Computed values

Calculations on Hf4CN3 in R-3m with r2SCAN yield an interband ε2 (0.5 eV) of 30, an interband ε2 (0.75 eV) of 41, an interband ε2 (1 eV) of 11, an interband ε2 (1.25 eV) of 4.6, an interband ε2 (1.5 eV) of 2.4 and an interband ε2 (2 eV) of 1.0. Calculations on SrMgPdSn2 in P4/nmm with r2SCAN yield an interband ε2 (0.5 eV) of 60, an interband ε2 (0.75 eV) of 37, an interband ε2 (1 eV) of 26, an interband ε2 (1.25 eV) of 18, an interband ε2 (1.5 eV) of 15 and an interband ε2 (2 eV) of 11. Calculations on tetragonal Ba2SrCaCu in P4/mmm, #123 with r2SCAN yield an interband ε2 (0.5 eV) of 50, an interband ε2 (0.75 eV) of 31, an interband ε2 (1 eV) of 30, an interband ε2 (1.25 eV) of 22, an interband ε2 (1.5 eV) of 15 and an interband ε2 (2 eV) of 5.6. With r2SCAN, we obtain for tetragonal ZrMnNiAl5 in I4mm, #107 an interband ε2 (0.5 eV) of 30, an interband ε2 (0.75 eV) of 29, an interband ε2 (1 eV) of 35, an interband ε2 (1.25 eV) of 32, an interband ε2 (1.5 eV) of 27 and an interband ε2 (2 eV) of 22. With r2SCAN, we obtain for Pt2NiAl in P4/mmm an interband ε2 (3 eV) of 14 and an interband ε2 (5 eV) of 6.5. With r2SCAN, we obtain for monoclinic Sc2HfCo2 in C2/c, #15 an interband ε2 (0.5 eV) of 65, an interband ε2 (0.75 eV) of 48, an interband ε2 (1 eV) of 38, an interband ε2 (1.25 eV) of 33, an interband ε2 (1.5 eV) of 30 and an interband ε2 (2 eV) of 24. With r2SCAN+rVV10, we obtain for tetragonal Ag2MgAlSe4 in I-4, #82 an interband ε2 (3 eV) of 0.93 and an interband ε2 (5 eV) of 6.7. Calculations on monoclinic Mg4IrBi in C2/c, #15 with r2SCAN yield an interband ε2 (0.5 eV) of 36, an interband ε2 (0.75 eV) of 22, an interband ε2 (1 eV) of 18, an interband ε2 (1.25 eV) of 15, an interband ε2 (1.5 eV) of 19 and an interband ε2 (2 eV) of 15.